DFT results

the gas-phase reaction ZnMe(OMe) → ZnMe + OMe was studied in ωB97M(2)//PBE0-D3(BJ) (remark: not checked against measurements), where its bond dissociation enthalpy at 298 K equals 367.3 kJ/mol.

An In atom (bonded to 5 O; 2.75 Å from the defect) at interstitial H (charge -1; as a hydroxyl; nearest metals Ga at 2.4 Å, Zn at 2.6 Å, In at 2.7 Å, Ga at 2.8 Å and In at 2.9 Å) in amorphous mixed oxide of indium, gallium and zinc in the atomic proportions 3:2:1 was studied in DFT-r2SCAN (remark: not checked against measurements; a learned potential made the glass; it may ionize in a larger cell; metals trap two of the electrons, and in HSE06 such forms are almost never as stable as charge +1; without the cell's charged background, about 0.2 eV higher per unit of positive charge; with the core hole its sign may differ), where its initial-state In 1s core-level binding energy shift relative to the In average in the defect-free film equals 0.43 eV and its initial-state contribution to the In 1s binding energy shift, referenced to the same atom with no defect present equals 0.24 eV.

Within transition-state theory on HSE06-D3(BJ)//r2SCAN+rVV10, the reaction O-[C3H9Si]* + MoCl5 → O-MoCl4* + [C3H9Si]Cl at a full inhibitor layer of (dimethylamino)trimethylsilane (bound by SiMe3(NMe2) + H* → SiC3H9* + C2H7N; 2.5 per nm²) on amorphous Si2N2O slab bearing NH2 (1.7 nm⁻²), OH (3.4 nm⁻²) and NH (3.4 nm⁻²) (in-plane cell area 1.18 nm², pressure of the gas 10 Pa) (remark: not checked against measurements; from a constrained structure, not a true saddle; its edge-sharing tetrahedra may be unusually reactive; its electronic state is in doubt; one patch of a glass that a learned potential made; the slab has a lower form; with estimated vibrations) is found to have a log10 of the surface reaction rate constant relative to the adsorbed state, k in s⁻¹, T = 400 °C of -3.5.

The etch step (*Si)3SiCl + HCl(g) → (*Si)2SiCl2 + *SiH (HCl breaking the Si-Si back bond) on Si(111) with one H on each top Si atom (surface area of 1.15 nm² per cell) was studied in RPBE//r2SCAN+rVV10 (remark: r2SCAN+rVV10 missed its lab check on barriers; a higher saddle may lie on the way; a lower path may exist; other bonds change too), where its intrinsic activation energy (relative to the adsorbed reactant) equals 2.32 eV, its energy of the transition state relative to the isolated reactants equals 2.33 eV and its reverse activation barrier relative to an intermediate equals 1.68 eV.

V solute substituting for Mo at the edge dislocation with Burgers vector 1/2⟨111⟩ in Mo (Im-3m) (b = 1/2⟨111⟩, line direction ⟨112⟩, slip plane (110), defect spacing of 7.7 Å along the line) was studied in DFT-PBEsol, where its nearest-neighbor distance of V at the dislocation core equals 2.38 Å, its Loewdin partial charge of the vanadium atom at the dislocation core equals 0.27 e, its core-centre distance of the minimum-energy site equals 0.9 Å and its excess Voronoi volume of its most stable site in the clean dislocation core equals -3.4 %.

Within B3LYP-D4/C-PCM with 12 explicit outer waters, the aqueous species Ru(C4H5NO4)(H2O)3⁺ (octahedral, doublet, ligand bound by 1 amine N and 2 carboxyl O; ligand, in any protonation state: L-aspartate) is found to have a d_av(Ru–O_carboxyl) of 2.015 Å, a mean coordination bond length ⟨Ru–N(amine)⟩ of 2.066 Å, a Ru–water bond distance (avg.) of 2.096 Å, a number of hydrogen bonds donated to outer-sphere water molecules of 7 and a number of HOH···solute hydrogen bonds from the outer waters of 5.

Within DFT-r2SCAN, an In atom (bonded to 5 O; 3.74 Å from the defect) at an O vacancy (charge +2; the missing O was bonded to 1 In and 2 Ga; nearest metals In at 2.2 Å, Ga at 2.2 Å, Ga at 2.3 Å, In at 3.4 Å and Zn at 3.4 Å) in amorphous mixed oxide of indium, gallium and zinc in the atomic proportions 2:3:1 (remark: not checked against measurements; a learned potential made the glass; without the cell's charged background, about 0.2 eV higher per unit of positive charge; with the core hole its sign may differ) is found to have an initial-state In 1s core-level binding energy shift relative to the In average in the defect-free film of 0.05 eV and an initial-state contribution to the In 1s binding energy shift, referenced to the same atom with no defect present of -0.02 eV.

RbCu4S3 (P4/mmm) (geometry optimized at the r²SCAN level) was studied in HSE06 + Boltzmann transport with a constant mean free path (remark: not checked against measurements), where its orbital MR (B ⊥ I, Bλ = 100 T nm, three-axis average) equals 0.58 %, its orbital MR (B ⊥ I, Bλ = 1000 T nm, three-axis average) equals 20 %, its longitudinal orbital MR ratio [ρ(B) − ρ(0)]/ρ(0) at Bℓ = 100 T nm, three-axis mean equals 0.12 % and its longitudinal orbital MR ratio [ρ(B) − ρ(0)]/ρ(0) at Bℓ = 1000 T nm, three-axis mean equals 1.6 %.

the homogeneous gas reaction in which ZnCl2 and Si2H6 swap ligands to yield ZnHCl and SiH3SiH2Cl was studied in r2SCAN-D4//ωB97X-D3(BJ) (remark: not checked against measurements), where its enthalpy of reaction at 298 K equals 23.5 kJ/mol.

the aqueous species Cu(H3SiO4)(H2O)5⁺ (octahedral, doublet, ligand bound by 1 O, protonated at O ×3; ligand, in any protonation state: silicate) was studied in ωB97M-V/SMD//B3LYP-D4 with no outer waters, where its WBI(Cu–O_ligand) equals 0.28, its lowest Cu–O(H2O) WBI equals 0.07 and its max. WBI(Cu–OH2) equals 0.17.

Within HISS, interstitial O in amorphous InGaZnO4 of low density (5.53 g/cm³) (at a site where it rests at charge 0 as a peroxide ion, with O bonded to Zn at 2.05 Å, Zn at 2.05 Å, Zn at 2.35 Å, and O bonded to Zn at 2.14 Å, In at 2.20 Å, In at 2.26 Å, Fermi level at the conduction band minimum, against ½O2) (remark: a learned potential made the glass; not checked against measurements, and a related check on crystals missed; one site in one model) is found to have a formation energy of the defect in the 0 charge state of 1.01 eV and a formation energy of the defect in the -2 charge state of -1.71 eV.

Within r2SCAN ΔSCF on r2SCAN+rVV10 geometries, an N atom (bonded to 2 C, and to Cu of the surface) of intact adsorbed imidazole on bare Cu(111) (coverage 1.14 per nm²) (remark: not checked against measurements; the hole is probably overscreened in this small cell) is found to have a core-level N 1s binding-energy shift (relative to N bonded to 2 C in gaseous imidazole, after adding the adsorbate-free surface's work function) of 0.23 eV and a final-state (screening) part of the N 1s shift (relative to N bonded to 2 C in gaseous imidazole, after adding the adsorbate-free surface's work function) of -2.70 eV.

Within r2SCAN+rVV10, a C atom (in C8H18MoN2; bonded to 3 H and C; one of 6 alike) of the adsorbed product of the step O-Mo(NtBu)2(NMe2)* + H → O-Mo(NtBu)2* + HNMe2 (earlier: Mo(NtBu)2(NMe2)2 binds at O-H and loses NMe2 as HNMe2) on (101) surface of α-cristobalite SiO2 with a single-silanol density of 4.9 nm⁻² (areal coverage of 0.61 per square nanometer) (remark: the product may have lower forms) is found to have a C–H bond length of 1.09 Å, a bond length d(C-C) of 1.53 Å and a vertical offset Δz from the highest non-H atom of the pre-adsorption surface of 3.0 Å.

The reaction O-H* + MoO2Cl2 → O-MoO2Cl* + HCl at a full inhibitor layer of acetylacetone (enol) (bound by Hacac + OH* → C5H7O2* + H2O; 3.6 per nm²), less one molecule per cell, on a-Al2O3 (7.2 OH/nm²) (A = 1.11 nm² per cell) was studied in optB88-vdW//r2SCAN+rVV10 (remark: not checked against measurements; one patch of a glass that a learned potential made; the slab has a lower form), where its energy change of reaction from isolated reactants to adsorbed products equals -1.03 eV and its overall reaction energy, separated reactants to separated products equals -0.84 eV.

Within scalar-relativistic r2SCAN, a pair of neutral F and Ne atoms in vacuum (lowest unrestricted SCF solution located) is found to have a N↑ − N↓ at 1.3 Å separation of 1, a N↑ − N↓ at 1.4 Å separation of 1, a N↑ − N↓ at 1.5 Å separation of 1, a N↑ − N↓ at 1.6 Å separation of 1, a N↑ − N↓ at 1.8 Å separation of 1 and a N↑ − N↓ at 2 Å separation of 1.

Substitutional germanium on the nitrogen site in w-AlN (charge +2, spin 3/2, about C3v symmetry, nucleus: Al with 3 N at 1.84 Å and 1 Ge at 2.40 Å, 2.4 Å from the atom with the most spin, mean of 3 alike) was studied in r2SCAN on HSE06 geometries (remark: the isotropic part lacks core polarization), where its a_iso(²⁷Al) equals 16.1 MHz and its ²⁷Al dipolar hyperfine coupling b (A_∥ = a_iso + 2b) equals 6.49 MHz.

Within transition-state theory with Eckart tunneling on PW6B95-D3(BJ)//ωB97X-D3(BJ), the vapor-phase conversion of RuH2(PF3)3 into RuH4(PF3)3 via H2 oxidative addition (remark: the same calculation in ωB97M-V missed its lab check on rates; in ωB97M-V at 300 °C it's limited by collisions, so only an upper bound; overstated, as the saddle lies below the reactants; may be far slower at low pressure) is found to have a log10 of the high-pressure-limit rate constant (cm³ molecule⁻¹ s⁻¹) at 100 °C of -8.8, a log10 of the high-pressure-limit rate constant (cm³ molecule⁻¹ s⁻¹) at 200 °C of -8.9, a log10 of the high-pressure-limit rate constant (cm³ molecule⁻¹ s⁻¹) at 300 °C of -9.2 and a log10 of the high-pressure-limit rate constant (cm³ molecule⁻¹ s⁻¹) at 400 °C of -9.5.

ring-closed C(CH(CH2)(CH3))CHCHC(CH3)CHCH adsorbed on ruthenium (10-15) was studied in r2SCAN+rVV10//rev-vdW-DF2 (remark: the same calculation in rev-vdW-DF2 missed its lab check), where its formation energy ΔE_f with respect to gaseous CH4 and H2 equals 6.77 eV.

aqueous [TiO(C2H3O2)(OH)3(H2O)]²⁻ (octahedral, singlet, ligand bound by 1 carboxyl O; ligand, in any protonation state: acetate) was studied in B3LYP-D4/C-PCM with 12 explicit outer waters, where its d_av(Ti–O_carboxyl) equals 2.533 Å, its mean Ti–O(oxido) bond length equals 1.711 Å, its Ti–O(H) bond length (avg.) equals 1.943 Å, its Ti–water bond distance (avg.) equals 2.265 Å, its number of hydrogen bonds donated to outer-sphere water molecules equals 2 and its number of HOH···solute hydrogen bonds from the outer waters equals 8.

Substitutional tungsten on the silicon site in 4H-SiC (1×10²⁰ cm⁻³ defects of charge +2 on quasi-cubic Si sites of the 4H lattice, mean over crystal directions, ignoring scattering by free carriers) was studied in HSE06 (partly with r2SCAN force constants) + T-matrix and Boltzmann transport (remark: the same calculation in r2SCAN missed its lab check on dopants that give free carriers; the defect's scattering is probably a little low; from a small supercell, whose images affect the defect strongly), where its LTC at 300 K with the defect modelled solely by changes in interatomic force constants equals 314 W/(m K).

the aqueous cleavage of the Ga-P bond of Ga(OH)2(H2O)-PH2 (a cluster model of GaP) by HF (no further explicit waters, etchant at 1 mol/L, a path on which the metal first binds the new group) was studied in ωB97M-V/C-PCM//B3LYP-D4 (remark: this method missed its lab check; includes the metal's uptake of water; the metal may hold too few waters), where its Gibbs energy ΔG of the post-reactive complex relative to the reactants at infinite separation (25 °C) equals -38.2 kJ/mol.

Interstitial B in AlSb (F-43m) was studied in r2SCAN+rVV10 (remark: the spin is unsure; a lower state may be missing; the guest may have taken a host atom's site), where its number of singly occupied orbitals in the +1 charge state equals 0.0.

the reaction AlH2(CH2CHCH2)* → AlH2* + CH2CHCH2* on Al/Ni-terminated NiAl(110) was studied in r2SCAN+rVV10//rev-vdW-DF2 (remark: the same calculation in rev-vdW-DF2 missed its lab check), where its activation energy from the adsorbed reactant equals 0.49 eV and its apparent activation energy relative to the gas-phase reactant equals -1.95 eV.

Within detailed balance with unit sticking on r2SCAN+rVV10//rev-vdW-DF2, CO2 adsorbed on the Si-terminated TaSi2(10-12) surface (remark: the same calculation in rev-vdW-DF2 missed its lab check on binding energies; the surface itself rearranges; some starts fell apart, so it may be short-lived) is found to have a log10 k_des (s⁻¹) at 200 °C of 8.6, a log10 k_des (s⁻¹) at 300 °C of 10.0 and a log10 k_des (s⁻¹) at 400 °C of 11.0.

the gas-phase reaction AsI3 + NH3 → AsI2(NH2) + HI was studied in ωB97M(2)//PBE0-D3(BJ) (remark: not checked against measurements; the saddle lies below the separated products; the barrier from the reactants' complex may be much higher), where its Δ‡H (one step, 298 K, from separated reactants) equals 55.7 kJ/mol.

Within rev-vdW-DF2, Rh2O3(II) (remark: not checked against measurements) is found to have an enthalpy of formation at 298 K from solid Rh and O2 gas at 1 bar (harmonic approximation) of -0.810 eV per atom.

Within r2SCAN + Boltzmann transport with a constant mean free path, Mg2Ni3P (R-3m) (geometry optimized at the r²SCAN level) (remark: this method missed its lab check; so anisotropic that a polycrystal's value can lie far from the mean) is found to have an apparent Hall density at T = 295 K based on the magnitude of the average R_H of 1.80 ×10²² cm⁻³ and a Hall mobility at 295 K divided by the mean free path in nm of 3.32 cm² V⁻¹ s⁻¹.

Within r2SCAN+rVV10, Y-doped m-Hf0.5Zr0.5O2 (P21/c), 6.25 cat% Y, with 1.56% compensating O vacancies (fully relaxed, single Hf15Zr15Y2O63 SQS) is found to have an Y effective coordination number of 6.8, an average bond distance of Y to its bonded neighbors of 2.266 Å, a Hf effective coordination number of 6.6, an average bond distance of Hf to its bonded neighbors of 2.123 Å, a Zr effective coordination number of 6.6 and an average bond distance of Zr to its bonded neighbors of 2.138 Å.

Within r2SCAN with HSE06 band edges, substitutional boron on the oxygen site in ferroelectric LiNbO3 (R3c) (remark: a lower state may be missing; the host's gap is unsure) is found to have a trap level E_t − E_v (+1/+3) of 4.25 eV, a trap depth E_c − E_t (+1/+3) of 0.78 eV, a trap level E_t − E_v (−1/+1) of 4.25 eV and a trap depth E_c − E_t (−1/+1) of 0.78 eV.

The reaction N-H* + MoO2Cl2 → N-MoO2Cl* + HCl at a full inhibitor layer of butyltrihydroxysilane (bound by Si(nBu)(OH)3 + NH2* → SiC4H11O3* + NH3; 3.4 per nm²) on non-crystalline Si3N4 with 4.3 surface NH2 and 4.3 surface NH per square nanometer (in-plane cell area 1.16 nm², pressure of the gas 10 Pa) was studied in transition-state theory on rev-vdW-DF2//r2SCAN+rVV10 (remark: not checked against measurements; an unconfirmed saddle; its edge-sharing tetrahedra may be unusually reactive; one patch of a glass that a learned potential made; other bonds change too; the separated products may be too high; the slab has a lower form; with estimated vibrations), where its base-10 logarithm of the per-site net rate in s⁻¹ at 250 °C, assuming no competing reactions equals -18.9, its base-10 logarithm of the per-site net rate in s⁻¹ at 400 °C, assuming no competing reactions equals -14.9 and its base-10 logarithm of the per-site net rate in s⁻¹ at 550 °C, assuming no competing reactions equals -12.3.

a regular Ga-O bond near the interface of Al2O3 on GaN(0001) (0.1 Å into the amorphous Al2O3 from interface 1, the Ga face, (0001), of GaN against Al2O3, total charge 0, reaction: Ga-O + H2 → Ga-H + H-O) was studied in DFT-r2SCAN (remark: one path at one site in one model; not checked against measurements), where its activation energy of the forward reaction equals 0.87 eV, its reverse activation energy equals 0.24 eV and its energy of reaction (final minus initial state) equals 0.63 eV.

Substitutional manganese on the boron site in hexagonal BN was studied in r2SCAN+rVV10 with HSE06 band edges (remark: this method missed its lab check on levels), where its zero-phonon energy for electron capture at a centre of charge +1 equals 3.31 eV, its relaxation energy for electron capture in charge state +1 equals 0.48 eV, its mean phonon energy ħω for electron capture at q = +1 equals 133 meV, its Huang–Rhys factor S (lower bound, electron capture, q = +1) equals 3.6, its classical barrier for electron capture by multiphonon emission at a center of charge +1 equals 4.15 eV and its luminescence band width at 300 K for capture of an electron by the defect with charge +1 equals 0.60 eV.